DFT results

* InAl3P4 (P-43m), interstitial Ta, an ordered alloy: r2SCAN nearest-neighbor Ta-P distance (charge state +4) 2.34 Å, nearest-neighbor Ta-Al distance (charge state +2) 2.63 Å, nearest-neighbor Ta-Al distance (charge state +1) 2.58 Å, nearest-neighbor Ta-Al distance (charge state 0) 2.58 Å, nearest-neighbor Ta-Al distance (charge state -1) 2.55 Å